Computed values

1. Ru(cyclo[CH2CHCHCHCHCH])(CO)3 on Ru(10-11): rev-vdW-DF2 (remark: an adsorbate's ring lies on the surface, and has nearly left its metal; some starts fell apart, so it may be short-lived) ruthenium–hydrogen bond length in the adsorbate 1.91 Å